Simulation summary

Co substituting for Al at the Σ11 (113)[1-10] symmetric tilt grain boundary in L12 Al3Sc, 1.81 solute atoms per nm²
functional: DFT-PBEsol
remark: the solute's site lies off the boundary plane; the functionals differ on the solute's moment
magnetic moment at the Co solute site: 0.50 μ_B